DFT results

We ran DFT (PBEsol) on CW in P$\bar{6}$m2 (WC-type structure, under a constant hydrostatic tension of 2 GPa, in tension along [0001], other stresses relaxed, stress and strain counted from the hydrostatic state) (remark: not checked against measurements; in r2SCAN an instability sets in before the peak) and found that its ideal tensile strength (ITS, first local maximum in true stress) is 107.7 GPa and its engineering strain at the peak of the tensile stress–strain curve is 27.5 %.

When MgF2 in P42/mnm (rutile-type structure, in tension along [001], other stresses relaxed) is calculated with RPBE (remark: the same calculation in r2SCAN missed its lab check; in r2SCAN an instability sets in before the peak), the ideal tensile strength (ITS, first local maximum in true stress) is 17.7 GPa.

We ran DFT (PBEsol) on Al3Sc in Pm-3m (L12 structure, under a constant hydrostatic tension of 2 GPa, in tension along [111], other stresses relaxed, stress and strain counted from the hydrostatic state) (remark: not checked against measurements) and found that its ideal tensile strength (ITS, first local maximum in true stress) is 14.0 GPa and its engineering strain at the peak of the tensile stress–strain curve is 20 %.

When GaS in P6$_3$/mmc (β-GaS-type structure, in tension along [0001], other stresses relaxed) is calculated with optB88-vdW (remark: the same calculation in r2SCAN+rVV10 missed its lab check), the ideal tensile strength (ITS, first local maximum in true stress) is 1.37 GPa.

We ran DFT (r2SCAN) on O in an interstitial site at the Σ5 (310)[001] symmetric tilt grain boundary of fcc Cu (one O atom per 0.20 nm² of boundary, pulled along its normal at 0 K with the lateral lattice held, 40-site bicrystal 3.6 Å across at its narrowest with boundaries 12 Å apart) (remark: not checked against measurements; a rearranged structure's, as it gave way in part first, so it may depend much on the loading steps; usually a few % past an instability) and found that its ideal tensile strength σ$_{max}$ (peak normal stress) is 12.2 GPa.

We ran DFT (r2SCAN) on O$_2$Zr in P2$_1$/c (baddeleyite structure, axes a < b < c, β = 99°, in tension along [100], other stresses relaxed) (remark: this method missed its lab check; the functionals may not fail in the same way; the crystal gives way abruptly) and found that its ideal tensile strength (ITS, first local maximum in true stress) is 26.0 GPa.

We ran DFT (PBEsol) on Si$_2$Ta in P6$_2$22 (C40 structure, in tension along [2-1-10], other stresses relaxed) (remark: the same calculation in r2SCAN missed its lab check) and found that its ideal tensile strength (ITS, first local maximum in true stress) is 30.3 GPa.

When GaN in F$\bar{4}$3m (in tension along [100], other stresses relaxed) is calculated with DFT (PBEsol) (remark: the same calculation in r2SCAN missed its lab check; in r2SCAN an instability sets in before the peak), the ideal tensile strength (ITS, first local maximum in true stress) is 70.2 GPa.